Formula; Space group; System; Theory; Electron affinity χ [eV]
Cs2PoCl2Br4; I4/mmm; (101) surface, 12.5 Å film; HSE06 hybrid DFT; 3.24
BaRuPtO6; P312; (11-20) surface, 10.5 Å film; optB88-vdW; 5.30
Mg2Si3O8 (110) surface; C2/m, no. 12; slab thickness = 4.7 Å; DFT (PBEsol); 3.69
Cd5SSeTe3; Cm; (010) surface, 8.9 Å film; DFT (PBEsol); 4.04